{"compound": "transition state for gas-phase ligand exchange between RhCl3 and SiH(CH3)3 to give RhHCl2 and SiCl(CH3)3", "system": "triplet PES", "method": "ωB97X-D3(BJ)", "length of the breaking Rh–Cl bond [Å]": 2.33, "Mayer bond order of the scissile rhodium–chlorine bond": 0.78, "length of the breaking Si–H bond [Å]": 2.17, "Mayer bond order of the scissile silicon–hydrogen bond": 0.09, "forming Rh–H bond length [Å]": 1.49, "Mayer bond index for the forming Rh-H bond": 0.82}